{"formula": "YNi2P2", "sg": "I4/mmm", "case": "r2SCAN structure", "xc": "DFT-PBEsol", "mean Fermi velocity [×10⁵ m/s]": 5.50}
{"formula": "Bi2Pd3S2", "sg": "I213", "case": "r2SCAN structure", "xc": "LAK", "mean Fermi velocity [×10⁵ m/s]": 6.72}
{"formula": "HfSb2", "sg": "P4/nmm", "case": "r2SCAN structure", "xc": "DFT-PBEsol", "mean Fermi velocity [×10⁵ m/s]": 6.81}
{"formula": "PdZr", "sg": "Cmcm", "case": "r2SCAN structure, axes a < c < b", "xc": "LAK", "remark": "the lattice has imaginary phonons at 295 K in one or more functionals", "mean Fermi velocity [×10⁵ m/s]": 4.45}